First-principles data

compound, system, theory, net Bader charge on O in the ground state [e], change in O Bader charge relative to the perfect crystal [e]
α-quartz silicon dioxide, "beryllium replacing silicon, charge -2, atom: O with 1 Si at 1.55 Å and 1 Be at 1.64 Å, 1.6 Å from the defect", r2SCAN, -1.60, 0.02